Simulation summary

a substrate-free HfO₂ film with a thickness of 6 cation layers, cut parallel to the (001) plane of the polar Pca21 crystal (polar axis along c, 1 × (O → 2 Cl) per face per 26 Å² cell, face polarity as cut) was studied in r2SCAN+rVV10 (remark: not checked against measurements; the film left that phase as it relaxed, and what it became depends on the search), where its mean bond length of O bound to 4 cations (at the polarization's negative face) equals 2.18 Å and its mean Bader charge of O bound to 4 cations (at the polarization's negative face) equals -1.36 e.
Within transition-state theory on rev-vdW-DF2//r2SCAN+rVV10, the reaction Mo(PhEt)2 → C16H19Mo* + H* (by C-H scission; Mo(PhEt)2 = bis(ethylbenzene)molybdenum) at a full inhibitor layer of (dimethylamino)trimethylsilane (bound by SiMe3(NMe2) → SiC5H14N* + ½ H2; 2.0 per nm²), less one molecule per cell, on W (110), bare (surface cell area 1.48 nm², p = 10 Pa) (remark: not checked against measurements; a structure isn't fully relaxed; with estimated vibrations) is found to have a log10 of the reaction probability per collision (250 °C) of 0.0.
the gas-phase dissociative electron attachment e⁻ + Pb(OH)3 → Pb(OH)2⁻ + OH was studied in ωB97M-V//ωB97X-D3(BJ) (remark: not checked against measurements), where its thermochemical threshold energy at 0 K equals 0.15 eV.
An In atom (bonded to 5 O; 3.13 Å from the defect) at an O vacancy (charge +2; the missing O was bonded to 1 In, 1 Ga and 2 Zn; nearest metals Zn at 2.6 Å, Zn at 2.9 Å, Ga at 3.1 Å, In at 3.1 Å and In at 3.4 Å) in amorphous phase of In-Ga-Zn-O with 3:1:2 cation stoichiometry was studied in LAK on r2SCAN geometries (remark: such values missed their lab check, which had only other elements; a learned potential made the glass; includes a lasting rearrangement of the glass), where its quadrupole coupling C_Q of ¹¹⁵In equals 342 MHz.
Within LDA on r2SCAN+rVV10 geometries, a substrate-free ZrO₂ film with a thickness of 8 cation layers, cut parallel to the (011) plane of the polar Pca21 crystal (polar axis along c, N-for-O substitution on the positive face and H⁺ adsorption on the negative face, 1 of each per 38 Å² cell) (remark: not checked against measurements; rough, as the bare film leaves this phase) is found to have an energy change from the bare film (per pair of charges put on the faces, taking up NH3 and giving off H2O, negative if favorable) of 2.092 eV.
Within PBE0-D3(BJ)//ωB97X-D3(BJ), the process InOCl(g) + e⁻ → InCl(g) + O⁺(g) + 2e⁻ (remark: not checked against measurements) is found to have a thermochemical threshold energy at 0 K of 15.90 eV.
A Ga atom (bonded to 4 O; to 5 O without the defect; 2.70 Å from the defect) at an O vacancy (charge +2; the missing O was bonded to 1 In, 1 Ga and 2 Zn; nearest metals Zn at 1.8 Å, Zn at 1.8 Å, Ga at 2.7 Å, In at 3.0 Å and Zn at 3.0 Å) in melt-quenched amorphous InGaZnO₄ (quench rate 3 K/ps) was studied in DFT-r2SCAN (remark: such values missed their lab check; a learned potential made the glass; includes a lasting rearrangement of the glass), where its quadrupole coupling C_Q of ⁷¹Ga equals 16.1 MHz and its field-gradient asymmetry η equals 0.35.
Within PBEsol on r2SCAN geometries, lanthanum interstitial in amorphous SiOCN with 11% hydrogen (charge state 0, averaged over the lowest-energy site in each cell) (remark: not checked against measurements; the glass is a bond-switching model; charge or spin leaves the guest in some cells) is found to have a solution energy (against bulk La) of -1.16 eV and a solution energy (against a free La atom) of -5.91 eV.
Within PBE0-D3(BJ), the gas-phase reaction GeH3Br → GeH2 + HBr (remark: not checked against measurements) is found to have a reaction enthalpy at 298 K of 230.7 kJ/mol and a reaction entropy at 298 K and 1 bar of 143 J/(mol K).
a single Co adatom on bare tetragonal W2N(001), of the β-Mo2N type (including any reaction with the surface) was studied in DFT-PBEsol (remark: the same calculation in r2SCAN+rVV10 missed its lab check; it reacts with the surface, and a lower structure may well be missing; the surface is metastable, as it has a lower form), where its binding energy against the free atom (positive if bound) equals 5.99 eV.
Within optB88-vdW//rev-vdW-DF2, the reaction 1/2 [NiCl2]2(g) + 2 SiH2I2(g) → NiSi(s) + SiCl2(g) + 2 H2(g) + 2 I2(g) (remark: this method missed its lab check, putting depositions too far uphill) is found to have an electronic reaction energy of 0.61 eV, a reaction free energy with each gas at 1 bar (200 °C) of -0.71 eV, a reaction free energy with each gas at 1 bar (300 °C) of -0.95 eV and a reaction free energy with each gas at 1 bar (400 °C) of -1.20 eV.
Within transition-state theory on RPBE with PBEsol's prefactor, a single Ru adatom at an A step (with a square microfacet), with Sn in every third site of its edge, of Ru(0001) (remark: the same calculation in r2SCAN+rVV10 missed its lab check on barriers; the adatom is metastable, as it's lower once it enters or rearranges the surface; functionals disagree on its spin; the added element's arrangement is assumed) is found to have a rate per path of hopping on the terrace (25 °C) of 2.4 s⁻¹, a rate per path of hopping on the terrace (100 °C) of 670 s⁻¹, a rate per path of hopping on the terrace (250 °C) of 400000 s⁻¹ and a rate per path of hopping on the terrace (400 °C) of 1.4e+07 s⁻¹.